Simulation summary

formula & case & theory & remark & work function of the bare surface [eV] \\
\hline
clean Pt(111) & ordered monolayer of the phosphonic acid C6H7O3P (R-PO(OH)2 → RPO3H* + ½ H2, R = phenyl), 4.28 molecules per nm², 2 per cell & optB88-vdW on rev-vdW-DF2 geometries & not checked against measurements; noisy by about 0.05 eV & 5.99 \\
bare θ-TaN(0001), ending in Ta & ordered monolayer of the phosphonic acid C6H7O3P (R-PO(OH)2 → RPO3H* + ½ H2, R = phenyl), 3.36 molecules per nm², 1 per cell & rev-vdW-DF2 & not checked against measurements & 5.27 \\
bare Ag(111) & ordered monolayer of the alkyne C14H26 (R-C≡CH → RCC* + ½ H2, R = dodecyl), 4.63 molecules per nm², 1 per cell & optB88-vdW on rev-vdW-DF2 geometries & not checked against measurements; noisy by about 0.05 eV & 4.80 \\
clean RuO$_2$(110) surface & ordered monolayer of the amine C18H39N (R-NH2 → RNH2*, R = octadecyl), 3.4 molecules per nm², 2 per cell & rev-vdW-DF2 & not checked against measurements; r2SCAN+rVV10's magnetism here may be an artefact & 5.68 \\
clean Ti(0001) & ordered monolayer of the carboxylic acid C13H26O2 (R-COOH → RCOO* + ½ H2, R = dodecyl), 3.85 molecules per nm², 2 per cell & optB88-vdW on rev-vdW-DF2 geometries & not checked against measurements; r2SCAN+rVV10's magnetism here may be an artefact; noisy by about 0.05 eV & 4.58 \\
clean Pd(111) & ordered monolayer of the amine C6H7N (R-NH2 → RNH2*, R = phenyl), 5.09 molecules per nm², 2 per cell & BEEF-vdW on rev-vdW-DF2 geometries & not checked against measurements; r2SCAN+rVV10's magnetism here may be an artefact & 5.48 \\
clean Ir(111) & ordered monolayer of the alkyne C20H38 (R-C≡CH → RCC* + ½ H2, R = octadecyl), 3.93 molecules per nm², 1 per cell & optB88-vdW on rev-vdW-DF2 geometries & not checked against measurements; noisy by about 0.05 eV & 5.77 \\
clean Au(111) & ordered monolayer of the amine C4H11N (R-NH2 → RNH2*, R = butyl), 3.92 molecules per nm², 2 per cell & rev-vdW-DF2 & not checked against measurements; without the herringbone reconstruction & 5.49 \\
clean (001) surface of tetragonal, β-Mo$_2$N-structured W$_2$N & ordered monolayer of the thiol C6H6S (R-SH → RS* + ½ H2, R = phenyl), 3.64 molecules per nm², 2 per cell & BEEF-vdW on rev-vdW-DF2 geometries & not checked against measurements & 4.18 \\
clean Cu(110) & ordered monolayer of the carboxylic acid C13H26O2 (R-COOH → RCOO* + ½ H2, R = dodecyl), 3.72 molecules per nm², 1 per cell & optB88-vdW on rev-vdW-DF2 geometries & not checked against measurements; noisy by about 0.05 eV & 4.77 \\
bare WC(0001), ending in W & ordered monolayer of the carboxylic acid C11H5F17O2 (R-COOH → RCOO* + ½ H2, R = 1H,1H,2H,2H-perfluorodecyl), 2.28 molecules per nm², 1 per cell & optB88-vdW on rev-vdW-DF2 geometries & not checked against measurements; noisy by about 0.05 eV & 5.10 \\
clean Re(0001) & ordered monolayer of the phosphonic acid C6H7O3P (R-PO(OH)2 → RPO3H* + ½ H2, R = phenyl), 4.36 molecules per nm², 2 per cell & optB88-vdW on rev-vdW-DF2 geometries & not checked against measurements; noisy by about 0.05 eV & 5.26 \\
clean Al(111) & ordered monolayer of the phosphonic acid C11H25O4P (R-PO(OH)2 → RPO3H* + ½ H2, R = 11-hydroxyundecyl), 3.63 molecules per nm², 1 per cell & rev-vdW-DF2 & not checked against measurements & 4.30 \\
clean Mo(110) & ordered monolayer of the carboxylic acid C7H5F9O2 (R-COOH → RCOO* + ½ H2, R = 1H,1H,2H,2H-perfluorohexyl), 2.86 molecules per nm², 1 per cell & optB88-vdW on rev-vdW-DF2 geometries & not checked against measurements; noisy by about 0.05 eV & 4.84 \\
pristine (001) surface of β-Mo$_2$N & ordered monolayer of the amine C8H19N (R-NH2 → RNH2*, R = octyl), 5.54 molecules per nm², 1 per cell & r2SCAN+rVV10 on rev-vdW-DF2 geometries & not checked against measurements; r2SCAN+rVV10's magnetism here may be an artefact & 3.81 \\
bare CoSi2(111), ending in a Si-Co-Si trilayer & ordered monolayer of the carboxylic acid C9H18O2 (R-COOH → RCOO* + ½ H2, R = octyl), 3.28 molecules per nm², 2 per cell & optB88-vdW on rev-vdW-DF2 geometries & not checked against measurements; noisy by about 0.05 eV & 5.32 \\
clean RuAl(110) surface & ordered monolayer of the alkyne C8H6 (R-C≡CH → RCC* + ½ H2, R = phenyl), 3.19 molecules per nm², 2 per cell & optB88-vdW on rev-vdW-DF2 geometries & not checked against measurements; r2SCAN+rVV10's magnetism here may be an artefact; noisy by about 0.05 eV & 4.92 \\
bare Co(0001) & ordered monolayer of the thiol C11H25NS (R-SH → RS* + ½ H2, R = 11-aminoundecyl), 4.76 molecules per nm², 1 per cell & optB88-vdW on rev-vdW-DF2 geometries & not checked against measurements; noisy by about 0.05 eV & 5.24 \\
clean Nb(110) & ordered monolayer of the carboxylic acid C19H38O2 (R-COOH → RCOO* + ½ H2, R = octadecyl), 3.72 molecules per nm², 2 per cell & BEEF-vdW on rev-vdW-DF2 geometries & not checked against measurements & 4.67 \\